Calculated properties

In experiments on In2O3 (phase not stated), the Young's modulus is 160.03 GPa (film, 298 K, crystallised by plasma bombardment at -800 V bias, on glass, 30 nm indentation depth, nanoindentation). r2SCAN+rVV10 predicts that indium oxide (#60) has a shear modulus of 76 GPa and a Young's modulus of 201 GPa.
r2SCAN gives the (001) surface of Th2TiN3 (Immm) a work function of 1.79 eV.
r2SCAN predicts that Ta6W5Sn2 intermetallic (#139) has a volume of 18.4 Å³ per atom.
r2SCAN predicts that Li3Pd2H3 (lithium palladium hydride) (#139) has a calculated band gap of 0.00 eV.
r2SCAN predicts that Au3Ti8N6 (gold titanium nitride) (#194) has a formation energy of -1.51 eV per atom.
r2SCAN predicts that a neutral Ni vacancy in Hf2Ni2AlSb (I-42d) (Ni-rich) has a formation energy of 2.40 eV.
r2SCAN+rVV10 predicts that Na3LiP2O7 (#20) has a formation energy of -2.50 eV per atom.
DD-r2SCANH with spin-orbit coupling predicts that Cd2AlTaO6 (cadmium aluminum tantalum oxide) (#146) has a calculated band gap of 5.46 eV.